Computed values

Compound & Space group & Case & Method & Remark & Specific surface energy [J m⁻²] & experiment \\
\hline
(010) monoclinic Ni$_{3}$Si$_{4}$ surface & C2/m, No. 12 & d$_{slab}$ = 9.0 Å & AM05 & doubtful: it includes the strain energy of another functional's geometry & 2.04 & - \\
(110) tetragonal Y$_{5}$PtAu$_{4}$ surface & P4/mmm, No. 123 & d$_{slab}$ = 10.0 Å & HSE06 & doubtful: it includes the strain energy of another functional's geometry & 1.05 & - \\
(110) tetragonal TaPd surface & P4/mmm, No. 123 & d$_{slab}$ = 9.8 Å & r²SCAN+SOC & - & 2.51 & - \\
(101) tetragonal LaPd$_{4}$In$_{2}$ surface & I4/mmm, No. 139 & d$_{slab}$ = 13.1 Å & HSE06 & doubtful: it includes the strain energy of another functional's geometry & 1.05 & - \\
(100) monoclinic InSbTe$_{4}$ surface & C2/m, No. 12 & d$_{slab}$ = 11.1 Å & PBEsol & - & 0.26 & - \\
TiNbCN & C2/m & (001) surface, 15.5 Å film & HSE06 & doubtful: it includes the strain energy of another functional's geometry & 1.76 & - \\
(010) monoclinic Ga$_{2}$BP$_{3}$ surface & Cm, No. 8 & d$_{slab}$ = 10.9 Å & HSE06 & doubtful: it includes the strain energy of another functional's geometry & 0.88 & - \\
(010) orthorhombic TaCo surface & Cmcm, No. 63 & d$_{slab}$ = 8.3 Å & AM05 & doubtful: it includes the strain energy of another functional's geometry & 3.19 & - \\
(11$\bar{2}$0) hexagonal RuPt surface & P$\bar{6}$m2, No. 187 & d$_{slab}$ = 8.2 Å & r2SCAN & - & 2.45 & - \\
Sc3PdNi2 & P4/mmm & (110) surface, 4.5 Å film & WC & doubtful: it includes the strain energy of another functional's geometry & 1.49 & - \\
GdCu & Pm-3m & (110) surface, 12.2 Å film & PET-OMat-S (machine-learned potential) & - & 0.71 & - \\
(11$\bar{2}$0) rhombohedral CdAl$_{4}$As$_{4}$Se surface & R3m, No. 160 & d$_{slab}$ = 6.1 Å & N12-SX & doubtful: it includes the strain energy of another functional's geometry & 0.71 & - \\
(001) triclinic calcium carbonate surface & P$\bar{1}$, No. 2 & d$_{slab}$ = 6.2 Å & LDA & doubtful: it includes the strain energy of another functional's geometry & 0.58 & CaCO3 (R-3c): surface energy 0.23 J/m² (single crystal, solid-vapour) \\
Cu2In & Cmcm & (001) surface, 6.4 Å film & MACE-MPA-0 (machine-learned potential) & - & 0.75 & - \\
(10$\bar{1}$1) A-type diterbium trioxide surface & - & d$_{slab}$ = 8.3 Å & SevenNet-0 (machine-learned potential) & - & 1.41 & - \\
(10$\bar{1}$0) hexagonal Mg$_{3}$Y$_{3}$Au$_{2}$Cu surface & P$\bar{6}$2m, No. 189 & d$_{slab}$ = 13.0 Å & r²SCAN+SOC & doubtful: it includes the strain energy of another functional's geometry & 1.33 & - \\